Simulation summary

the (101) surface of α-cristobalite SiO2 at an initial F coverage of 4.9 nm⁻² and an added HF coverage of 2.5 nm⁻² (1.63 nm² surface cell) was studied in r²SCAN+rVV10 (remark: a rebuilt layer, which a real surface needn't reach), where its vacuum-referenced VBM of the slab's upper half equals -9.34 eV and its E_LUMO − E_vac for the upper half of the slab equals -2.38 eV.

dicobalt hexacarbonyl tert-butylacetylene adsorbed on bare amorphous InGaZnO4 (molecular adsorption, coverage 0.86 nm⁻²) was studied in r²SCAN+rVV10 (remark: not checked against measurements; one small patch, and a learned potential made the glass), where its electronic adsorption energy ΔE_ads, exothermic negative equals -1.51 eV.

Within r2SCAN meta-GGA, the point defect F_{O} in o-hafnium dioxide (Pca21) (at the 4a Wyckoff position with 3 Hf + 1 O neighbours, average distance 2.21 Å) is found to have a shortest F–Hf bond length, q = 0 of 2.19 Å, a distance of the F atom from the lattice site, charge 0 of 0.05 Å, a shortest F–Hf bond length, q = -1 of 2.20 Å and a distance of the F atom from the lattice site, charge -1 of 0.08 Å.

an isolated pair of neutral K and Cr atoms (lowest electronic state found, relative to the separate atoms) was studied in scalar-relativistic Hartree-Fock (remark: not checked against measurements), where its interatomic potential energy U(r) at r = 1.8 Å equals 5.761 eV, its interatomic potential energy U(r) at r = 2 Å equals 3.371 eV, its interatomic potential energy U(r) at r = 2.2 Å equals 2.082 eV, its interatomic potential energy U(r) at r = 2.4 Å equals 1.308 eV, its interatomic potential energy U(r) at r = 2.6 Å equals 0.806 eV and its interatomic potential energy U(r) at r = 2.8 Å equals 0.473 eV.